Simulation summary

| Compound | Symmetry | Theory | Volume [Å³/atom] |
|---|---|---|---|
| Cd4Sn2S3Te3 | P3m1 | PBEsol | 24.5 |
| lithium ytterbium oxide | #166 | BEEF-vdW | 11.8 |